Computed values

With DFT (r2SCAN), we obtain for Ru3OsSi2 (P4/mmm) an E$_{form}$ of -0.37 eV atom⁻¹.

Calculations on Ni4OsIr3 (P-4m2) with DFT (r2SCAN) yield a net spin moment of 0.00 μB per atom.

Calculations on microporous AlPO$_4$ (IZA code ATO) at 320 K under a pressure of 3.5 bar (adsorptive: pure CF$_4$) with VASP (rev-vdW-DF2) yield an isosteric heat q$_{st}$ of 33.5 kJ/mol.

Calculations on Y$_5$In$_3$ (P6$_3$/mcm) (spin-paired calculation) with DFT (r2SCAN) yield a calculated density of 5.56 g/cc, a cohesive energy of 4.01 eV atom⁻¹ and an electronic density of states at the Fermi level N(E$_F$) of 1.19 per eV per atom.

Calculations on LaCdI (R-3m) with r2SCAN+rVV10 yield an average volume per atom of 36.1 Å^3/atom.

Calculations on Al$_2$TeSe$_2$ (Imm2) with HSE06+D3 yield a calculated electronic band gap of 0.97 eV.

Calculations on RbHS (Pnma) with DFT (r2SCAN) yield an average volume per atom of 26.5 Å^3/atom.

With the study of a defect (r2SCAN+rVV10, against HSE06's band edges), we obtain for the H$_{i}$ defect in RbI$_3$ (Pnma) an E$_{form}$ (mid-gap Fermi level, growth conditions favoring the defect) of 1.46 eV.

Calculations on W$_5$Ga$_2$C$_4$ (P-6m2) with DFT (r2SCAN) yield a cohesive energy of 6.99 eV atom⁻¹ and an electronic density of states at the Fermi level N(E$_F$) of 0.238 per eV per atom.

With RPBE, we obtain for the (010) surface of Gd2Pt6Cu2B (Amm2) a CH$_3$ adsorption energy (RPBE) of 0.14 eV.

Calculations on NaMgSbO$_4$ (P1) (element: Na, temperature: 600, vacancies: 2) with PET-MAD corrected by r2SCAN, by classical dynamics yield an activation energy of sodium self-diffusion with 2% vacancies on the sodium sublattice from molecular dynamics with a DFT-corrected interatomic potential of 0.37 eV.

Calculations on ZrO2: monoclinic ZrO2 with 1 N, 1 Ti and 1 H added, and 1 Zr removed, in charge state −2, structure c2516b with DFT (r2SCAN) yield an energy relative to the starting structure of -3.38 eV.

Calculations on ZnTe:Li (N_Li = 10^17 cm⁻³, T$_{growth}$ = 900 °C, anion share = 1) with VASP (PBEsol with hybrid band edges) yield a decimal logarithm of the hole number density per cubic centimetre of 17.64, a log10 of the number of compensating elementary charges per cm³ of 15.49, a log₁₀ solid solubility (cm⁻³) of 20.90 and a chemical potential excess over saturation of -0.917 eV.

With DFT (r2SCAN), we obtain for the (110) surface plane of Ba$_2$Pd$_6$Sb (C2/m) a vacuum work function of 2.53 eV.

Calculations on the (111) surface plane of RhAuZn$_2$ (P4/mmm) with RPBE (remark: on (111), nearest to Rh) yield a final-state energy E$_{FS}$ for CH$_4$ dissociation (adjacent fragments, RPBE) of 0.95 eV.

With DFT (r2SCAN), we obtain for Y$_2$MgNiCd (Cmcm) a net spin moment of 0.00 μB per atom.

With r2SCAN+rVV10, we obtain for Cs2CuSbBr6 (R3m) an E$_{form}$ of -1.20 eV atom⁻¹.

With DFT (r2SCAN), we obtain for MgIr$_3$ (Imm2) a net spin moment of 0.00 μB per atom.

Calculations on C$_{11}$H$_9$O$_{10}$ (R-3) with DFT (r2SCAN) yield an average volume per atom of 12.9 Å^3/atom.

With r2SCAN+U, scaled to measurement, we obtain for Ac$_2$ZnGeO$_6$ (Fm-3m) a r2SCAN+U-derived photon energy of Mn(II) emission of 1.77 eV.

With r2SCAN+rVV10, we obtain for K$_2$ThS$_3$ (C2/m) a net spin moment of 0.00 μB per atom.

Calculations on ballistically displaced Tl in InP subjected to −1% strain with DFT (PBEsol) yield a Frenkel-pair formation energy E$_{FP}$ of 4.69 eV and a volume change due to lattice relaxation around the pair of -10.6 Å³.

With DFT (r2SCAN), we obtain for DyIrSn (P-62m) (remark: 4f levels left out) a calculated electronic band gap of 0.00 eV.

With DFT (r2SCAN), we obtain for BiPO$_4$ (I4$_1$/a) an ε$_{elec}$ from r2SCAN of 4.54.